Formula & Space group & System & Method & Remark & Surface formation energy [J/m^2] & experiment \\
\hline
(010)-oriented HgZn4S3Te2 surface & Cm & 6.1 Å film & DFT (r2SCAN) & - & 0.34 & - \\
(11-20)-oriented IrCo2Ni surface & P-6m2 & 5.2 Å film & HSE03 & doubtful: it includes the strain energy of another functional's geometry & 2.02 & - \\
(100)-oriented Ta2Pd surface & P4/nmm & 8.2 Å film & rVV10 & - & 2.78 & - \\
(010)-oriented Ba2PtPd surface & P21/m & 6.9 Å film & PET-OMat-S (machine-learned potential) & - & 0.48 & - \\
(110)-oriented ScTiNi2 surface & P4/mmm & 8.5 Å film & DFT (r2SCAN) & - & 1.50 & - \\
(100)-oriented ZrTiN surface & Pmmn & 9.5 Å film & PET-OMAD-S (machine-learned potential) & - & 2.47 & - \\
(100)-oriented IrPt surface & P4/nmm & 5.5 Å film & HISS+SOC & doubtful: it includes the strain energy of another functional's geometry & 2.46 & - \\
(010)-oriented CrRh2 surface & Cmcm & 6.8 Å film & DFT (PBEsol) & - & 3.13 & - \\
V4Pd & Fmmm & (010) surface, 4.2 Å film & DFT (PBEsol) & - & 2.45 & - \\
AgCuSb & P4/nmm & (001) surface, 12.6 Å film & PET-OMat-S (machine-learned potential) & - & 0.42 & - \\
(001)-oriented yttrium(III) telluride surface & Fddd & 19.3 Å film & HISS & doubtful: it includes the strain energy of another functional's geometry & 0.40 & - \\
AuGaS2 & Cc & (010) surface, 8.4 Å film & r2SCAN+D3(BJ)-ATM+SOC & doubtful: it includes the strain energy of another functional's geometry & 0.45 & - \\
(001)-oriented lutetium orthovanadate surface & P2/c & 10.1 Å film & DFT (r2SCAN) & doubtful: it includes the strain energy of another functional's geometry & 0.56 & - \\
BaMgAg & P4/nmm & (100) surface, 9.4 Å film & DFT (r2SCAN) & - & 0.53 & - \\
(100)-oriented In4SbSe3 surface & I4/mmm & 14.7 Å film & r2SCAN-L & doubtful: it includes the strain energy of another functional's geometry & 0.27 & - \\
ZnSe & R3m & (11-20) surface, 6.0 Å film & DFT (r2SCAN) & - & 0.42 & ZnSe (F-43m): surface energy 0.6 J/m² ((110) face, fracture energy, fracture experiments) \\
(11-20)-oriented LaYBiTe surface & R3m & 4.5 Å film & DFT (r2SCAN) & - & 0.77 & - \\
(10-10)-oriented FePt2 surface & P-62m & 6.4 Å film & PET-OMat-S (machine-learned potential) & - & 1.77 & - \\
(110)-oriented PdNiZnIn surface & F-43m & 6.5 Å film & hybrid DFT (HSE06) & doubtful: it includes the strain energy of another functional's geometry & 1.09 & - \\
(11-20)-oriented alpha-gallium oxide surface & - & 7.5 Å film & MACE-MPA-0 (machine-learned potential) & - & 1.29 & - \\
(10-10)-oriented Ca3Bi2Sb surface & P63/mcm & 14.3 Å film & HSE12 & doubtful: it includes the strain energy of another functional's geometry & 0.62 & - \\
AuAl & I4/mcm & (100) surface, 13.1 Å film & DFT (r2SCAN) & - & 0.66 & - \\
(101)-oriented CuAl5 surface & P4/mmm & 8.2 Å film & DFT (PBEsol) & - & 1.19 & - \\
(110)-oriented LaZrPd2 surface & P4/mmm & 7.1 Å film & PET-OMat-S (machine-learned potential) & - & 0.83 & - \\